DFT results

- trigonal InBaGe (space group P3m1, no. 156): BEEF-vdW density of states within about 0.2 eV of the Fermi level 0.475 states/eV per atom, mean Fermi velocity 5.367 10⁵ m/s
- tetragonal In8Au2PdNi (space group I4/mmm, no. 139), in the unit cell of NiPdAu2Sn8: HSE06 density of states within about 0.4 eV of the Fermi level 0.330 states/eV per atom
- monoclinic Al3GaPAs3 (space group Cm, no. 8): rSCAN (remark: doubtful: it includes the strain energy of another functional's geometry) formation energy -0.62 eV per atom
- orthorhombic NbAlO4 (space group Cmmm, no. 65): PBEsol mean electronic relative permittivity 5.165, long-wavelength refractive index (mean over directions) 2.273